{"formula": "Al2InAs2Sb", "sg": "No. 156", "case": "Zn_In (next to 1 As and 3 Sb), on 1 of 8 sublattice sites", "xc": "r²SCAN", "lattice constant a [Å]": 4.168, "cell length c [Å]": 20.95, "average distance from the impurity site to the 4 nearest atoms [Å]": 2.537, "ΔV/V (per-atom volumes) [%]": -1.545}
{"formula": "ordered In0.2Ga0.2Al0.6Sb", "sg": "No. 1", "case": "Tl_Al (site 3 of 3), on 1 of 9 sublattice sites", "xc": "r²SCAN", "lattice constant a [Å]": 4.434, "b [Å]": 6.278, "cell length c [Å]": 11.74, "average distance from the impurity site to the 4 nearest atoms [Å]": 2.855, "ΔV/V (per-atom volumes) [%]": 1.406}
{"formula": "ZrBa2Li2S5", "sg": "No. 12", "xc": "r²SCAN", "lattice constant a [Å]": 13.66, "b [Å]": 4.027, "cell length c [Å]": 9.701}
{"formula": "Mo10W", "sg": "No. 12", "xc": "r²SCAN", "lattice constant a [Å]": 9.957, "b [Å]": 3.157, "cell length c [Å]": 11.36, "calculated density [g/cm3]": 11.02, "average nearest-neighbour interatomic distance [Å]": 2.728, "cell angle beta (conventional cell) [deg]": 105.2}
{"formula": "γ-Ge3N4", "case": "Ti_Ge (6-fold site), on 1 of 24 sublattice sites", "xc": "r²SCAN", "lattice constant a [Å]": 8.227, "average distance from the impurity site to the 6 nearest atoms [Å]": 2.039, "ΔV/V (per-atom volumes) [%]": 0.444}
{"formula": "Co2Sc2Si", "sg": "No. 15", "xc": "r²SCAN", "lattice constant a [Å]": 8.764, "b [Å]": 5.019, "cell length c [Å]": 7.012, "calculated density [g/cm3]": 5.218, "average nearest-neighbour interatomic distance [Å]": 2.453, "cell angle beta (conventional cell) [deg]": 103.2}
{"formula": "Cu4Au3Mn", "sg": "No. 51", "case": "Pt_Cu (site 1 of 2), on 1 of 16 sublattice sites", "xc": "r²SCAN", "lattice constant a [Å]": 8.930, "b [Å]": 5.604, "cell length c [Å]": 4.606, "average distance from the impurity site to the 12 nearest atoms [Å]": 2.759, "ΔV/V (per-atom volumes) [%]": 1.003}
{"formula": "Ca2NI", "sg": "No. 194", "xc": "r²SCAN", "lattice constant a [Å]": 3.805, "cell length c [Å]": 14.51}
{"formula": "Sc4SeS2", "sg": "No. 166", "xc": "r²SCAN", "lattice constant a [Å]": 3.664, "cell length c [Å]": 35.75}
{"formula": "InAuZr", "sg": "No. 216", "xc": "r²SCAN", "lattice constant a [Å]": 6.469, "calculated density [g/cm3]": 9.888, "average nearest-neighbour interatomic distance [Å]": 2.801, "average distance between Au and its 8 nearest neighbours [Å]": 2.801}
{"formula": "ordered Hf0.5Zr0.5GeAs", "sg": "No. 99", "case": "Si_As (5-fold site), on 1 of 8 sublattice sites", "xc": "r²SCAN", "lattice constant a [Å]": 3.661, "cell length c [Å]": 8.345, "average distance from the impurity site to the 5 nearest atoms [Å]": 2.822, "ΔV/V (per-atom volumes) [%]": -0.305}
{"formula": "Cu2C3S3", "sg": "P-1", "case": "B substituting for C (site 3 of 3), 1 in 12", "xc": "r²SCAN", "lattice constant a [Å]": 3.849, "b [Å]": 8.335, "cell length c [Å]": 8.260, "average distance from the impurity site to the 2 nearest atoms [Å]": 1.510, "ΔV/V (per-atom volumes) [%]": 0.030}
{"formula": "Pd7Fe5", "sg": "No. 12", "xc": "r²SCAN", "lattice constant a [Å]": 13.54, "b [Å]": 2.776, "cell length c [Å]": 9.218, "calculated density [g/cm3]": 10.14, "average nearest-neighbour interatomic distance [Å]": 2.588, "cell angle beta (conventional cell) [deg]": 104.5}
{"formula": "In2Au3Pd", "sg": "No. 12", "case": "Cd_Au (next to 8 Au, 3 In and 1 Pd), on 1 of 18 sublattice sites", "xc": "r²SCAN", "remark": "doubtful: the k-mesh, or the interpolation on it, may be too coarse", "lattice constant a [Å]": 13.16, "b [Å]": 3.871, "cell length c [Å]": 9.726, "average distance from the impurity site to the 12 nearest atoms [Å]": 3.015}
{"formula": "WTa2Zr2C5", "sg": "No. 12", "xc": "r²SCAN", "lattice constant a [Å]": 5.549, "b [Å]": 3.204, "cell length c [Å]": 13.19}
{"formula": "Rb2MgMnF6", "sg": "P4/mmm", "xc": "r²SCAN", "remark": "not the ground state", "lattice constant a [Å]": 5.858, "cell length c [Å]": 4.152}